Calculated properties

DFT-PBEsol predicts that Al incorporated on the Zn sublattice (next to 4 S) in tetragonal ordered ZnS0.6Se0.4 [I-4m2] (1 out of 25) (remark: doubtful) has a ΔE_sub of 0.9 eV.